Calculated properties

zirconium palladium boride ZrPd₃B [Pm-3m] / RPA@r²SCAN / E_form -0.34 eV per atom
ordered Hg₀.₂₅Mg₀.₇₅Se [P-43m] / LAK / E_form -1.08 eV per atom
ordered CdSe₀.₂Te₀.₈ [R-3m] / DFT-r2SCAN / E_form -0.44 eV per atom
AgCdICl₂ [Cm] / DFT (LDA) / E_form -0.86 eV per atom
In2Al4P3As3 [P3m1] / DFT (LDA) / E_form -0.40 eV per atom
CaB₂SiO₆ [R-3] / DFT (LDA) (remark: doubtful: it includes the strain energy of another functional's geometry) / E_form -3.10 eV per atom
AgGaSe2 [P3m1] / MS-PBEl / E_form -0.27 eV per atom [measured: AgGaSe2 (I-42d): formation enthalpy -239.4 kJ/mol (298 K, EMF)]
tantalum niobium molybdenum phosphide Ta₂NbMoP₄ [P3m1] / vdW-DF3-opt1 / E_form -0.91 eV per atom
La₄PdAg₃ intermetallic [P4/mmm] / MACE-MPA-0 (machine-learned potential) / E_form -0.40 eV per atom
β-MoNi₄ / DFT-r2SCAN / E_form -0.04 eV per atom
Hf₄Nb₄ZnIn intermetallic [Cmmm] / DFT-PBEsol / E_form -0.11 eV per atom
Zr2Ta2Rh [I4/mmm] / DFT-r2SCAN / E_form -0.33 eV per atom
magnesium mercury zinc sulfide MgHg₂ZnS₄ [I-42m] / DFT-r2SCAN / E_form -0.77 eV per atom
KScPo2 [P63/mmc] / DFT-HSE06 / E_form -1.21 eV per atom
Cs₂CdGeS₄ [I-4] / SCAN+rVV10 / E_form -1.05 eV per atom
CaSn₂ intermetallic [Cmcm] / DFT (LDA) / E_form -0.46 eV per atom
NiPtAl₂ intermetallic [P4/mmm] / LAK / E_form -0.79 eV per atom
tantalum molybdenum carbide Ta₂Mo₂C₃ [R3m] / DFT-PBEsol / E_form -0.35 eV per atom
YAlGe [P-62m] / rSCAN / E_form -0.64 eV per atom
AgIn intermetallic [Pmma] / PBEsol+D3(BJ) (remark: doubtful: it includes the strain energy of another functional's geometry) / E_form -0.02 eV per atom
ordered Sc₀.₅In₀.₅N [P2/m] / DFT-PBEsol / E_form -0.93 eV per atom
HfSiO4 [I41/amd] / DFT (LDA) / E_form -3.63 eV per atom [measured: formation enthalpy -2050.6 kJ/mol (hafnon (zircon structure), 298 K, drop solution calorimetry)]
K₂Na₂Mg₃ZnP₄ [Fmm2] / DFT-HSE06 / E_form -0.65 eV per atom
scandium gallium aluminum nitride ScGaAl₂N₄ [Pmm2] / r²SCAN+SOC / E_form -1.37 eV per atom